First-principles data

- Sn2Nb2O7 (C2/m): SOGGA11 (remark: doubtful: it includes the strain energy of another functional's geometry) ΔEf -1.8 eV atom⁻¹
- Ba1 Cu2 (Cmmm): SevenNet-0 (machine-learned potential) highest Γ-point phonon frequency of the simulation cell 147.0 cm^-1